Calculated properties

UPt (Cmcm, No. 63) was studied in LDA, where its D(E) averaged from about 0.2 eV below to about 0.2 eV above E_F equals 2.423 states/eV per atom, its mean Fermi velocity ⟨v_F⟩ equals 1.215 10⁵ m/s and its spin polarisation in the vicinity of the Fermi level equals 18.49 %.
Within HSE06, the (11-20) face of Zr4RuAlC2 (P-6m2, No. 187) (8.1 Å thin film) (remark: doubtful: it includes the strain energy of another functional's geometry) is found to have a γ_surf of 2.1 J m-2.
A neutral Vac_K center in KPbIrH6 (P3m1, No. 156) (calculated in a cell of 72 atoms) was studied in LAK, where its computed widest gap in the density of states around E_F equals 1.028 eV and its computed E_LUMO − E_HOMO equals 0.459 eV.
Within r2SCAN+rVV10, a neutral Zr vacancy in ZrCuSiP (P4/nmm) (32-atom cell) is found to have a D(E) averaged from about 0.4 eV below to about 0.4 eV above E_F of 0.263 states/eV per atom.
Within r²SCAN, the (010) face of Hf2S3 (C2/m, No. 12) (5.3 Å thin film) is found to have a WF of 4.3 eV.
Within r2SCAN+D3(BJ), a neutral Vac_Ag center (next to 9 Ag and 3 Cu) in Ag2Cu3Al2 (R3m, No. 160) (calculated in a cell of 28 atoms) is found to have a D(E) averaged from about 0.4 eV below to about 0.4 eV above E_F of 0.295 states/eV per atom.
TiRhZn (P-3m1, No. 164) was studied in PET-MAD-S 1.6 (machine-learned potential), where its lowest zone-center optical phonon frequency (negative if imaginary) equals 93.39 cm^-1.
A thin (001)-oriented layer of PtPd8Sn2 (thickness t ≈ 12 Å (ordered-cell indices), Ni substitution at the outermost Pd sites) was studied in HSE12s (remark: doubtful), where its WF equals 3.9 eV.
A neutral Vac_Se center in BaTeSe2 (C2/c, No. 15) (calculated in a cell of 32 atoms) was studied in rev-vdW-DF2, where its computed widest gap in the density of states around E_F equals 0.291 eV and its computed E_LUMO − E_HOMO equals 0.291 eV.
As substituting for N in AgNCO (P21/m) (1 in 8) was studied in r2SCAN+D3(BJ), where its ΔE_sub equals 1.5 eV.
Within PET-OMat-S+D3(BJ) (machine-learned potential), a freestanding sheet of Sn2TeSe6 (C2/m, No. 12) (layer count 2) is found to have a cleavage energy of 0.4 J m-2.
A Pb_In center in Ti2NbIn (Fm-3m, No. 225) (1 of 8 replaced) was studied in r2SCAN+SOC, where its ΔE_sub equals 0.3 eV.
Within r²SCAN, the (001) surface of ScFe4Si2 (P42/mnm) (7.4 Å film) is found to have a D(E) averaged from about 0.2 eV below to about 0.2 eV above E_F of 0.833 states/eV per atom, a spin polarisation in the vicinity of the Fermi level of -20.53 % and a largest atomic spin magnetic moment of 2.661 Bohr magnetons.
Within r²SCAN, a Cr_Zn center in ilmenite-type zinc metagermanate (R-3, No. 148) (1 of 8 replaced) is found to have a largest atomic spin magnetic moment of 3.237 Bohr magnetons.
Au7Ag2 (P-31m) was studied in r²SCAN, where its cell length a equals 5.017 Å and its lattice parameter c equals 7.215 Å.
Within r2SCAN+D4, the (11-20) face of GaAl3BAs5 (R3m, No. 160) (5.8 Å thin film) is found to have a computed VBM–CBM gap of 0.2 eV.
Hf5ZrZn2O2 (Amm2, No. 38) was studied in HSE06, where its formation energy from the elements equals -1.2 eV per atom.
A freestanding sheet of ZrTeS4 (P2/m, No. 10) (1L) was studied in HSE06+BSE, where its ground-state direct-exciton binding energy equals 0.479 eV and its energy of the first bright exciton equals 1.367 eV.
The (111) face of Cs2BiF6 (Fm-3m, No. 225) (10.7 Å thin film) was studied in mBEEF (remark: doubtful: it includes the strain energy of another functional's geometry), where its γ_surf equals 0.1 J m-2.
Within r²SCAN, Pt2AgGe (C2/m, No. 12) is found to have a D(E) averaged from about 0.4 eV below to about 0.4 eV above E_F of 0.333 states/eV per atom.
MgCdZn2O4 (I-4, No. 82) was studied in r²SCAN, where its cell length a equals 4.691 Å and its lattice parameter c equals 9.297 Å.
Lu3ScNb4Si4 (I4mm, No. 107) was studied in r2SCAN-L (remark: doubtful: it includes the strain energy of another functional's geometry), where its formation energy from the elements equals -0.6 eV per atom.
Within optB86b-vdW, the (110) face of SrRh2SiGe (P4/nmm, No. 129) (4.2 Å thin film) (remark: doubtful: it includes the strain energy of another functional's geometry) is found to have a γ_surf of 1.3 J m-2.
The (100) face of NiTaO4 (I4_1md, No. 109) (9.8 Å thin film) was studied in r²SCAN (remark: doubtful: two programs disagree under PBEsol), where its magnetic moment per atom equals 0.2 Bohr magnetons per atom.